DFT results

| Formula | Space group | Method | Remark | Surface energy [J/m2] |
|---|---|---|---|---|
| Al5LiSb4Te2 (130) | C2, #5 | r²SCAN+rVV10 | may be polar | 0.7 |